TiNiGe in Pnma by DFT-PBEsol => largest Ni–ligand distance in the first coordination shell 2.956 Å